Simulation summary

Q: What does GGA-PBE give for PX-phase lead titanate (-1% uniaxial strain along [001])?
A: The conduction-band effective mass is 1.14 m_0.